r²SCAN predicts that CaPd4P2 (Cmmm) has a number of electrons in occupied 4d states per Pd atom of 9.3, a Pd 4d-band center vs. EF (occupied states) of -3.19 eV, a number of electrons in occupied 3p states per P atom of 3.7 and a P 3p-band center vs. EF (occupied states) of -4.81 eV.
r2SCAN+rVV10 predicts that Cs6HCl2F3 (C2/m) has a number of electrons in occupied 5p states per Cs atom of 5.9, an occupied Cs 5p band centre relative to the VBM of -8.00 eV, a number of electrons in occupied 1s states per H atom of 1.6, an occupied H 1s band centre relative to the VBM of -0.09 eV, a number of electrons in occupied 3p states per Cl atom of 5.8 and an occupied Cl 3p band centre relative to the VBM of -2.43 eV.
r2SCAN+U gives Ca2FeNb2O8 (C2/c) a number of electrons in occupied 3d states per Fe atom of 6.1, an occupied Fe 3d band centre relative to the VBM of -3.34 eV, a number of electrons in occupied 4d states per Nb atom of 2.5, an occupied Nb 4d band centre relative to the VBM of -4.98 eV, a number of electrons in occupied 2p states per O atom of 5.0 and an occupied O 2p band centre relative to the VBM of -3.61 eV.
r2SCAN+U gives cobalt tellurite (Pnma) a number of electrons in occupied 3d states per Co atom of 7.2, an occupied Co 3d band centre relative to the VBM of -3.00 eV, a number of electrons in occupied 5s states per Te atom of 1.4, an occupied Te 5s band centre relative to the VBM of -8.30 eV, a number of electrons in occupied 5p states per Te atom of 1.9 and an occupied Te 5p band centre relative to the VBM of -4.85 eV.
r²SCAN predicts that monoclinic sodium closo-dodecaborate has a number of electrons in occupied 2p states per B atom of 2.5, an occupied B 2p band centre relative to the VBM of -2.24 eV, a number of electrons in occupied 1s states per H atom of 1.0 and an occupied H 1s band centre relative to the VBM of -2.42 eV.
r²SCAN predicts that HfCoZn (Cmcm) has a number of electrons in occupied 5d states per Hf atom of 3.3, a Hf 5d-band center vs. EF (occupied states) of -2.27 eV, a number of electrons in occupied 3d states per Co atom of 8.0, a Co 3d-band center vs. EF (occupied states) of -1.65 eV, a number of electrons in occupied 3d states per Zn atom of 9.9 and a Zn 3d-band center vs. EF (occupied states) of -7.50 eV.
r²SCAN gives Fe2GaSi (P4/mmm) a number of electrons in occupied 3d states per Fe atom of 7.2, a Fe 3d-band center vs. EF (occupied states) of -1.54 eV, a number of electrons in occupied 4s states per Ga atom of 1.0, a Ga 4s-band center vs. EF (occupied states) of -7.91 eV, a number of electrons in occupied 4p states per Ga atom of 2.3 and a Ga 4p-band center vs. EF (occupied states) of -4.64 eV.
r2SCAN+rVV10 predicts that C13H8Br2INO (P-1) has a number of electrons in occupied 2p states per N atom of 3.5, an occupied N 2p band centre relative to the VBM of -4.33 eV, a number of electrons in occupied 5p states per I atom of 4.9, an occupied I 5p band centre relative to the VBM of -1.72 eV, a number of electrons in occupied 4p states per Br atom of 5.0 and an occupied Br 4p band centre relative to the VBM of -2.78 eV.
r²SCAN predicts that Zr2Co3Pt3 (Pmmm) has a number of electrons in occupied 4d states per Zr atom of 3.1, a Zr 4d-band center vs. EF (occupied states) of -3.35 eV, a number of electrons in occupied 3d states per Co atom of 7.8, a Co 3d-band center vs. EF (occupied states) of -1.98 eV, a number of electrons in occupied 5d states per Pt atom of 8.9 and a Pt 5d-band center vs. EF (occupied states) of -4.07 eV.
r²SCAN gives Sc4CuGaO (Cmcm) a number of electrons in occupied 4p states per Ga atom of 2.9, a Ga 4p-band center vs. EF (occupied states) of -1.90 eV, a number of electrons in occupied 2p states per O atom of 4.9 and an O 2p-band center vs. EF (occupied states) of -6.70 eV.
r2SCAN+U+rVV10 gives KTl2NiBr6 (P21/c) a number of electrons in occupied 3p states per K atom of 6.0, a K 3p-band center vs. EF (occupied states) of -12.57 eV, a number of electrons in occupied 6s states per Tl atom of 1.8, a Tl 6s-band center vs. EF (occupied states) of -3.88 eV, a number of electrons in occupied 6p states per Tl atom of 1.0 and a number of electrons in occupied 3d states per Ni atom of 8.3.
r²SCAN predicts that Zr5Ir6Zn (Immm) has a number of electrons in occupied 4d states per Zr atom of 3.0, a Zr 4d-band center vs. EF (occupied states) of -3.34 eV, a number of electrons in occupied 5d states per Ir atom of 8.0, an Ir 5d-band center vs. EF (occupied states) of -3.29 eV, a number of electrons in occupied 3d states per Zn atom of 10 and a Zn 3d-band center vs. EF (occupied states) of -7.36 eV.
r²SCAN gives PaFeSi (Cmcm) a number of electrons in occupied 3p states per Si atom of 2.6 and a Si 3p-band center vs. EF (occupied states) of -3.10 eV.
r²SCAN predicts that ZrFe2GeC (Cmcm) has a number of electrons in occupied 4d states per Zr atom of 2.9, a Zr 4d-band center vs. EF (occupied states) of -3.09 eV, a number of electrons in occupied 3d states per Fe atom of 6.8, a Fe 3d-band center vs. EF (occupied states) of -2.82 eV, a number of electrons in occupied 4s states per Ge atom of 1.4 and a Ge 4s-band center vs. EF (occupied states) of -9.91 eV.
r2SCAN+U predicts that Mn2V3O8 (C2/m) has a number of electrons in occupied 3d states per Mn atom of 5.1, an occupied Mn 3d band centre relative to the VBM of -2.76 eV, a number of electrons in occupied 3d states per V atom of 2.9, an occupied V 3d band centre relative to the VBM of -3.69 eV, a number of electrons in occupied 2p states per O atom of 5.0 and an occupied O 2p band centre relative to the VBM of -4.13 eV.
r2SCAN+rVV10 gives SrIr (P63/mmc) a number of electrons in occupied 5d states per Ir atom of 8.2 and an Ir 5d-band center vs. EF (occupied states) of -2.84 eV.
r²SCAN gives NbRh (Amm2) a number of electrons in occupied 4d states per Nb atom of 4.1, a Nb 4d-band center vs. EF (occupied states) of -2.62 eV, a number of electrons in occupied 4d states per Rh atom of 8.2 and a Rh 4d-band center vs. EF (occupied states) of -3.19 eV.
r²SCAN gives Tl4Si5O12 (C2/c) a number of electrons in occupied 6s states per Tl atom of 1.8, an occupied Tl 6s band centre relative to the VBM of -2.86 eV, a number of electrons in occupied 6p states per Tl atom of 0.6, an occupied Tl 6p band centre relative to the VBM of -2.53 eV, a number of electrons in occupied 3p states per Si atom of 0.9 and an occupied Si 3p band centre relative to the VBM of -5.56 eV.
r²SCAN predicts that GdYb(PO4)2 (I-4m2) has a number of electrons in occupied 4f states per Yb atom of 13, an occupied Yb 4f band centre relative to the VBM of -1.43 eV, a number of electrons in occupied 3p states per P atom of 1.0, an occupied P 3p band centre relative to the VBM of -5.05 eV, a number of electrons in occupied 2p states per O atom of 5.0 and an occupied O 2p band centre relative to the VBM of -2.61 eV.
r²SCAN gives Ca3Ni2Sn2 (Pbcm) a number of electrons in occupied 3d states per Ni atom of 9.0, a Ni 3d-band center vs. EF (occupied states) of -1.58 eV, a number of electrons in occupied 5s states per Sn atom of 1.6, a Sn 5s-band center vs. EF (occupied states) of -7.58 eV, a number of electrons in occupied 5p states per Sn atom of 3.9 and a Sn 5p-band center vs. EF (occupied states) of -2.25 eV.
r²SCAN gives AgPt2Se4 (Fd-3m) a number of electrons in occupied 4d states per Ag atom of 9.8, an Ag 4d-band center vs. EF (occupied states) of -4.68 eV, a number of electrons in occupied 5d states per Pt atom of 8.5, a Pt 5d-band center vs. EF (occupied states) of -4.50 eV, a number of electrons in occupied 4p states per Se atom of 4.4 and a Se 4p-band center vs. EF (occupied states) of -4.48 eV.
r²SCAN gives CaLa2Ru (P21/m) a number of electrons in occupied 5d states per La atom of 2.2, a La 5d-band center vs. EF (occupied states) of -1.61 eV, a number of electrons in occupied 4f states per La atom of 0.2, a La 4f-band center vs. EF (occupied states) of -1.61 eV, a number of electrons in occupied 4d states per Ru atom of 7.4 and a Ru 4d-band center vs. EF (occupied states) of -2.02 eV.
r²SCAN gives Sc3AgC (Imma) a number of electrons in occupied 3d states per Sc atom of 1.8, a Sc 3d-band center vs. EF (occupied states) of -1.73 eV, a number of electrons in occupied 4d states per Ag atom of 9.7, an Ag 4d-band center vs. EF (occupied states) of -5.04 eV, a number of electrons in occupied 2p states per C atom of 3.6 and a C 2p-band center vs. EF (occupied states) of -2.34 eV.
r2SCAN+rVV10 gives Cs2CeNdS4 (P-3m1) a number of electrons in occupied 3p states per S atom of 4.9 and an occupied S 3p band centre relative to the VBM of -3.07 eV.